Computed values

compound	system	theory	remark	binding energy of the reactant on the surface before reaction (negative if bound) [eV]	E(product) − E(separated reactants) [eV]
Si(100)(2×1)-F, one F atop each dimer atom	etch step F2(g) → F (on a further Si and a further Si) + F (on a further Si), with the surface's Si-Si parted (the first reaction of F2 near the Si-Ge back bond of (*Ge)SiF3; once the site has reacted with 2 F2; Ge in place of two of the site's Si neighbours), 1.18 nm² surface cell	r²SCAN+rVV10	not checked against measurements	-0.18	-5.83